Computed values

## AcBiO2Se in I4mm
r2SCAN, of the electrons alone, at long wavelengths results
refractive index: 2.710
optical anisotropy Δn: 0.233

## NbW in P4/nmm
r2SCAN results
formation energy: -0.04 eV per atom

## ordered Mg0.5Hg0.5O in R-3m
r2SCAN+rVV10 results
formation energy: -1.74 eV per atom

## Cs2Si2Te5 in C2/c
r2SCAN+rVV10 results
formation energy: -0.62 eV per atom

## C4CaCdN4Se4 in P-1, gap: HSE06, wavelength: 589, thickness: 500
r2SCAN results
computed Kane energy at the minimum direct band gap: 0.12 eV

## ordered NaBr0.4Cl0.6 in R-3m
r2SCAN results
crystal density: 2.67 g cm⁻³
energy relative to competing phases: 6 meV/atom
atomisation energy per atom: 3.17 eV per atom

## IrLiO3 in R3c
r2SCAN, for the best-conducting or the mean polarisation results
lowest plasmon energy for the most conductive or the average polarisation: 1.99 eV

## tetragonal O3PbTi in P4mm, temperature: 300, bands: hse06, carriers: holes, doping: 19
phonons at Γ and the response to a field (r2SCAN) results
static relative permittivity supplied to AMSET: 40.1
effective polar phonon energy: 59 meV

## SnS in P213
r2SCAN results
crystal density: 4.53 g cm⁻³
atomisation energy per atom: 3.56 eV per atom
lab value: SnS (Pnma): density = 5.27 g/cm³, cohesive energy = 682 kJ/mol (heats of formation)

## AgHgNO3 in P21/m
HSE06+D3 results
volume per atom: 16.1 Å³/atom

## AlF6Sc in R-3, temperature: 300
r2SCAN results
largest principal value of the r2SCAN BTE lattice thermal conductivity tensor at 300 K: 6.75 W/m·K
smallest eigenvalue of the κ_L tensor at 300 K (r2SCAN-BTE): 5.12 W/m·K
ratio of largest to smallest principal lattice thermal conductivity at 300 K from the phonon Boltzmann equation at the r²SCAN level: 1.32
isotropic average of the lattice thermal conductivity tensor at 300 K without isotopic disorder (phonon Boltzmann equation, r2SCAN meta-GGA): 5.66 W/m·K
average relative linewidth ⟨Γ/ω⟩ at 300 K from the r2SCAN phonon Boltzmann equation: 2.2 %
Λ_50 at 300 K (phonon BTE, r2SCAN): 6.0 nm

## FeMn4Ni in P4/mmm
r2SCAN, from the Fermi surface results
mean intraband plasma frequency: 3.66 eV

## CsNaCdO2 in I-4m2
r2SCAN results
effective electron mass m_n* in the direction of lowest mass: 0.33 mₑ
m*_e along the heaviest axis: 0.35 mₑ
electron DOS mass: 0.33 mₑ
CB to CB+1 separation ΔE at the CBM k-point: 2.71 eV
minimum CB to CB+1 separation ΔE_min around the CBM: 2.60 eV
hole effective mass in the lightest direction: 4.03 mₑ

## AgHgI6Sb in R3
r2SCAN+rVV10 results
net magnetization: 0.00 Bohr magnetons per atom

## Cl6CsK2Tb in R3
PBEsol results
largest transverse piezoelectric stress coefficient e31,f of a film clamped in plane: 0.10 C/m2
maximum piezoelectric energy-harvesting FOM (e31,f)²/(ε_0ε_r): 0.2 GPa

## PtSnS in Pca21
r2SCAN results
average electron effective mass: 0.25 mₑ

## rock-salt TeZn in Fm-3m
r2SCAN+rVV10, for the best-conducting or the mean polarisation results
lowest plasmon energy for the most conductive or the average polarisation: 1.25 eV

## AgAuI2 in C2
HSE06 results
computed E_gap: 2.74 eV

## Ba2LuSbO6 in Fm-3m
G0W0 from r2SCAN (with r2SCAN's spin-orbit coupling added) results
computed G0W0+SOC direct band gap: 6.01 eV
computed G₀W₀+SOC gap difference E_g(direct) − E_g(fundamental): 0.00 eV

## NbO6Ra2Tl in Fm-3m
a calculation of effective masses (r2SCAN on HSE06's structure, without spin-orbit coupling) results
hole effective mass in the lightest direction: 0.83 mₑ
hole effective mass in the heaviest direction: 0.83 mₑ
splitting between the top two valence bands at the VBM: 0.39 eV
minimum CB to CB+1 separation ΔE_min around the CBM: 1.49 eV
smallest separation ΔE_min to the next band for near-edge hole states: 0.00 eV

## IrLaOs5Zr2 in I4mm
r2SCAN results
volume per atom: 17.8 Å³/atom

## Cu3Au-type Ir3Nb
PET-OMAD results
(∂P/∂T)_V at 300 K (MLIP): 6.36 MPa/K

## orthorhombic ClH
HSE06 results
computed smallest direct gap: 7.28 eV

## BiO6Th2Y2 in I4/mmm
r2SCAN results
net magnetization: 0.00 Bohr magnetons per atom

## marcasite-type OsP2 in Pnnm
r2SCAN results
high-frequency dielectric constant ε_∞: 16.17
minimum optical phonon frequency at q = 0: 157 cm-1
highest Γ-point phonon frequency including LO–TO splitting: 538 cm-1
dielectric factor 1/ε∞ − 1/ε0 in the Fröhlich coupling: 0.0254

## AcBIn2Ru2 in P4/mmm
PBEsol results
volume per atom: 18.9 Å³/atom

## CdF4Sr in P4/mmm
r2SCAN results
formation energy: -3.34 eV per atom

## PdPt2Si6 in I4/mmm, element: Pt
r2SCAN, with a core hole results
mean Pt 4f7/2 core-level binding energy from core-hole calculations: 73.82 eV
span of 4f7/2 XPS binding energies over all platinum sites: 0.00 eV

## SrCa2I6 in P-31m
PBEsol's bands and phonons, by Fröhlich's formula results
Fröhlich coupling constant α of the more strongly coupled carrier: 4.3

## Tl2Ba2O5 in Pnma
r2SCAN results
low-frequency dielectric constant: 19.8

## Ge2ICl3 in Pm
HSE06 results
computed E_gap: 3.29 eV

## LaLuPbS4 in Pnma
r2SCAN results
electronic part of the relative permittivity at the r²SCAN level: 7.28